{"formula": "amorphous phase of InGaZnO4 (270 K/ps quench)", "case": "O atom (bonded to 2 Ga and 1 Zn; to 2 Ga and 2 Zn without the defect; 3.37 Å from the defect) at an O vacancy (charge +2; the missing O was bonded to 1 In, 1 Ga and 1 Zn; nearest metals Ga at 1.7 Å, Zn at 2.4 Å, In at 2.9 Å, Zn at 3.1 Å and In at 3.6 Å)", "xc": "r2SCAN meta-GGA", "remark": "such values missed their lab check; a learned potential made the glass; the structure isn't a minimum in HSE06", "quadrupole coupling C_Q of ¹⁷O [MHz]": 6.00, "field-gradient asymmetry η": 0.53}
{"formula": "amorphous oxide with a metal composition of In:Ga:Zn = 10:1:1", "case": "O atom (bonded to 4 In; to 3 In without the defect; 3.29 Å from the defect) at an O vacancy (charge +2; the missing O was bonded to 4 In; nearest metals In at 2.1 Å, In at 2.3 Å, In at 2.7 Å, In at 2.9 Å and In at 3.2 Å)", "xc": "r2SCAN meta-GGA", "remark": "such values missed their lab check; a learned potential made the glass", "quadrupole coupling C_Q of ¹⁷O [MHz]": -3.86, "field-gradient asymmetry η": 0.65}
{"formula": "amorphous oxide with a metal composition of In:Ga:Zn = 4:2:3", "case": "O atom (bonded to 1 Ga and 2 Zn; 2.81 Å from the defect) at interstitial H (charge -1; as a hydroxyl; nearest metals In at 2.6 Å, In at 2.7 Å, In at 2.8 Å, In at 2.8 Å and Zn at 3.1 Å)", "xc": "HSE06 on r2SCAN geometries", "remark": "such values missed their lab check; a learned potential made the glass; it may ionize in a larger cell; metals trap two of the electrons, and in HSE06 such forms are almost never as stable as charge +1; includes a lasting rearrangement of the glass", "quadrupole coupling C_Q of ¹⁷O [MHz]": 4.64}
{"formula": "amorphous oxide with a metal composition of In:Ga:Zn = 1:1:2", "case": "O atom (bonded to 1 Ga and 2 Zn at 1.84 to 1.93 Å) (the higher in coupling of 2 such), pristine, quenched model 5", "xc": "LAK on r2SCAN geometries", "remark": "such values missed their lab check; a learned potential made the glass", "quadrupole coupling C_Q of ¹⁷O [MHz]": 4.04}
{"formula": "amorphous indium zinc oxide with an atomic In:Zn ratio of 1:3", "case": "O atom (bonded to 2 In and 2 Zn; 3.39 Å from the defect) at an O vacancy (charge +2; the missing O was bonded to 4 Zn; nearest metals Zn at 2.4 Å, Zn at 2.5 Å, Zn at 2.6 Å, Zn at 2.6 Å and Zn at 3.3 Å)", "xc": "HSE06 on r2SCAN geometries", "remark": "such values missed their lab check; a learned potential made the glass; includes a lasting rearrangement of the glass", "quadrupole coupling C_Q of ¹⁷O [MHz]": 2.26}
{"formula": "amorphous oxide with a metal composition of In:Ga:Zn = 1:3:6", "case": "O atom (bonded to 1 In, 1 Ga and 1 Zn at 1.87 to 2.20 Å), pristine, quenched model 2", "xc": "r2SCAN with semicore states", "remark": "such values missed their lab check; a learned potential made the glass", "quadrupole coupling C_Q of ¹⁷O [MHz]": 4.16}
{"formula": "amorphous In-Ga oxide (In:Ga = 1:1)", "case": "O atom (bonded to 1 In and 2 Ga at 1.85 to 2.11 Å), defect-free, quenched sample 2", "xc": "LAK on r2SCAN geometries", "remark": "such values missed their lab check; a learned potential made the glass", "quadrupole coupling C_Q of ¹⁷O [MHz]": 4.45}
{"formula": "amorphous gallium zinc oxide with an atomic Ga:Zn ratio of 5:1", "case": "O atom (bonded to 3 Ga at 1.81 to 2.02 Å), pristine, quenched model 1", "xc": "HSE06 on r2SCAN geometries", "remark": "such values missed their lab check; a learned potential made the glass", "quadrupole coupling C_Q of ¹⁷O [MHz]": 5.70}
{"formula": "amorphous oxide with a metal composition of In:Ga:Zn = 2:1:1", "case": "O atom (bonded to 4 In; 3.86 Å from the defect) at an O vacancy holding two H (charge +2; as one H on metal and a hydroxyl; the missing O was bonded to 1 In, 1 Ga and 1 Zn; nearest metals Ga at 1.8 Å, Zn at 2.1 Å, In at 2.1 Å, Ga at 3.0 Å and Zn at 3.6 Å)", "xc": "r2SCAN meta-GGA", "remark": "such values missed their lab check; a learned potential made the glass; includes a lasting rearrangement of the glass", "quadrupole coupling C_Q of ¹⁷O [MHz]": -2.51, "field-gradient asymmetry η": 0.27}
{"formula": "amorphous indium gallium oxide with an atomic In:Ga ratio of 2:1", "case": "O atom (bonded to 2 In and 1 Ga at 1.84 to 2.19 Å), pristine, quenched model 1", "xc": "r2SCAN meta-GGA", "remark": "such values missed their lab check; a learned potential made the glass", "quadrupole coupling C_Q of ¹⁷O [MHz]": 5.31, "field-gradient asymmetry η": 0.53}
{"formula": "amorphous oxide with a metal composition of In:Ga:Zn = 1:1:4", "case": "O atom (neighbours Ga at 1.86 Å (which has 4 O), Zn at 1.94 Å (4 O), In at 2.21 Å (5 O); 2.61 Å from the defect) at an O vacancy (charge +2; the missing O was bonded to 2 In and 2 Zn; nearest metals Zn at 2.4 Å, In at 2.4 Å, In at 2.4 Å, Zn at 2.9 Å and Zn at 3.4 Å)", "xc": "LAK on r2SCAN geometries", "remark": "such values missed their lab check; a learned potential made the glass", "quadrupole coupling C_Q of ¹⁷O [MHz]": 4.35, "field-gradient asymmetry η": 0.33}
{"formula": "amorphous In-Zn oxide (In:Zn = 1:2)", "case": "O atom (bonded to 2 In and 2 Zn; 3.58 Å from the defect) at an O vacancy holding one H (charge +1; as H on metal; the missing O was bonded to 2 In and 2 Zn; nearest metals Zn at 1.9 Å, In at 2.1 Å, In at 2.3 Å, Zn at 2.9 Å and Zn at 3.5 Å)", "xc": "r2SCAN meta-GGA", "remark": "such values missed their lab check; a learned potential made the glass", "quadrupole coupling C_Q of ¹⁷O [MHz]": 2.62, "field-gradient asymmetry η": 0.77}
{"formula": "amorphous Ga2O3", "case": "O atom (bonded to 3 Ga; 3.08 Å from the defect) at interstitial H (charge +1; as a hydroxyl; nearest metals Ga at 2.4 Å, Ga at 2.4 Å, Ga at 2.7 Å, Ga at 2.7 Å and Ga at 2.7 Å)", "xc": "r2SCAN meta-GGA", "remark": "such values missed their lab check; a learned potential made the glass", "quadrupole coupling C_Q of ¹⁷O [MHz]": 6.08, "field-gradient asymmetry η": 0.17}
{"formula": "amorphous In-Ga-Zn oxide (In:Ga:Zn = 2:2:1)", "case": "O atom (bonded to 2 In and 1 Ga at 1.82 to 2.15 Å), defect-free, quenched sample 7", "xc": "HSE06 on r2SCAN geometries", "remark": "such values missed their lab check; a learned potential made the glass; the sign means little, as η is near 1", "quadrupole coupling C_Q of ¹⁷O [MHz]": 4.42}
{"formula": "amorphous In-Ga-Zn oxide (In:Ga:Zn = 5:1:6)", "case": "O atom (bonded to 2 In and 2 Zn; 3.29 Å from the defect) at interstitial H (charge -1; as a hydroxyl; nearest metals Zn at 2.4 Å, Zn at 2.5 Å, In at 2.7 Å, Zn at 2.9 Å and Zn at 3.3 Å)", "xc": "r2SCAN meta-GGA", "remark": "such values missed their lab check; a learned potential made the glass; it may ionize in a larger cell; metals trap two of the electrons, and in HSE06 such forms are almost never as stable as charge +1", "quadrupole coupling C_Q of ¹⁷O [MHz]": 1.97, "field-gradient asymmetry η": 0.56}
{"formula": "amorphous In-Ga-Zn oxide (In:Ga:Zn = 3:1:1)", "case": "O atom (of a hydroxyl; neighbours Ga at 1.94 Å (which has 4 O), Zn at 2.06 Å (4 O); H at 0.972 Å; 0.97 Å from the defect) at interstitial H (charge +1; as a hydroxyl; nearest metals Ga at 2.4 Å, Zn at 2.7 Å, Zn at 2.8 Å, Zn at 2.9 Å and Ga at 3.0 Å)", "xc": "LAK on r2SCAN geometries", "remark": "such values missed their lab check; a learned potential made the glass; the sign means little, as η is near 1", "quadrupole coupling C_Q of ¹⁷O [MHz]": -6.36, "field-gradient asymmetry η": 0.79}
{"formula": "amorphous gallium zinc oxide with an atomic Ga:Zn ratio of 1:2", "case": "O atom (bonded to 2 Ga and 1 Zn at 1.83 to 1.99 Å), pristine, quenched model 2", "xc": "r2SCAN with semicore states", "remark": "such values missed their lab check; a learned potential made the glass", "quadrupole coupling C_Q of ¹⁷O [MHz]": 4.35}
{"formula": "amorphous In-Ga-Zn oxide (In:Ga:Zn = 5:1:3)", "case": "O atom (bonded to 2 In and 2 Zn; 2.65 Å from the defect) at interstitial H (charge +1; as a hydroxyl; nearest metals Zn at 2.3 Å, In at 2.6 Å, In at 2.7 Å, In at 2.8 Å and In at 2.9 Å)", "xc": "r2SCAN meta-GGA", "remark": "such values missed their lab check; a learned potential made the glass; the sign means little, as η is near 1", "quadrupole coupling C_Q of ¹⁷O [MHz]": 2.66, "field-gradient asymmetry η": 0.92}
{"formula": "amorphous oxide with a metal composition of In:Ga:Zn = 1:4:1", "case": "O atom (bonded to 3 Ga; 2.74 Å from the defect) at an O vacancy holding two H (charge 0; as two H on metals; the missing O was bonded to 1 In and 2 Ga; nearest metals Ga at 2.1 Å, Ga at 2.4 Å, In at 2.5 Å, Ga at 2.9 Å and Ga at 3.3 Å)", "xc": "r2SCAN meta-GGA", "remark": "such values missed their lab check; a learned potential made the glass", "quadrupole coupling C_Q of ¹⁷O [MHz]": 5.43, "field-gradient asymmetry η": 0.40}
{"formula": "amorphous oxide with a metal composition of In:Ga:Zn = 4:1:1", "case": "O atom (bonded to 2 In, 1 Ga and 1 Zn; 3.68 Å from the defect) at an O vacancy holding one H (charge -1; as H on metal; the missing O was bonded to 3 In and 1 Ga; nearest metals In at 1.6 Å, In at 1.7 Å, In at 2.5 Å, In at 3.3 Å and In at 3.4 Å)", "xc": "HSE06 on r2SCAN geometries", "remark": "such values missed their lab check; a learned potential made the glass; it may ionize in a larger cell; metals trap two of the electrons, and in HSE06 such forms are almost never as stable as charge +1", "quadrupole coupling C_Q of ¹⁷O [MHz]": 4.75}
{"formula": "amorphous In-Ga-Zn oxide (In:Ga:Zn = 2:1:2)", "case": "O atom (bonded to 3 In; 3.89 Å from the defect) at an O vacancy holding one H (charge -1; as H on metal; the missing O was bonded to 1 In, 1 Ga and 1 Zn; nearest metals Ga at 1.8 Å, Zn at 2.0 Å, In at 2.5 Å, Zn at 3.0 Å and Zn at 3.3 Å)", "xc": "LAK on r2SCAN geometries", "remark": "such values missed their lab check; a learned potential made the glass; it may ionize in a larger cell; metals trap two of the electrons, and in HSE06 such forms are almost never as stable as charge +1; includes a lasting rearrangement of the glass", "quadrupole coupling C_Q of ¹⁷O [MHz]": 4.37}
{"formula": "amorphous oxide with a metal composition of In:Ga:Zn = 3:1:2", "case": "O atom (bonded to 1 In, 1 Ga and 1 Zn; 2.42 Å from the defect) at interstitial H (charge -1; as a hydroxyl; nearest metals In at 2.4 Å, In at 2.5 Å, Ga at 2.6 Å, Zn at 2.7 Å and Zn at 2.8 Å)", "xc": "LAK on r2SCAN geometries", "remark": "such values missed their lab check; a learned potential made the glass; metals trap two of the electrons, and in HSE06 such forms are almost never as stable as charge +1", "quadrupole coupling C_Q of ¹⁷O [MHz]": 4.90}
{"formula": "amorphous indium gallium oxide with an atomic In:Ga ratio of 3:1", "case": "O atom (bonded to 2 In and 2 Ga at 1.92 to 2.61 Å), pristine, quenched model 4", "xc": "r2SCAN meta-GGA", "remark": "such values missed their lab check; a learned potential made the glass", "quadrupole coupling C_Q of ¹⁷O [MHz]": -2.10, "field-gradient asymmetry η": 0.43}
{"formula": "amorphous gallium zinc oxide with an atomic Ga:Zn ratio of 1:1", "case": "O atom (of a hydroxyl; neighbours Ga at 1.90 Å (which has 3 O), Ga at 2.02 Å (5 O); H at 0.976 Å; 0.98 Å from the defect) at an O vacancy holding two H (charge +2; as one H on metal and a hydroxyl; the missing O was bonded to 2 Ga and 2 Zn; nearest metals Ga at 1.8 Å, Zn at 2.6 Å, Zn at 2.9 Å, Ga at 3.0 Å and Zn at 3.1 Å)", "xc": "r2SCAN meta-GGA", "remark": "such values missed their lab check; a learned potential made the glass", "quadrupole coupling C_Q of ¹⁷O [MHz]": 7.15, "field-gradient asymmetry η": 0.67}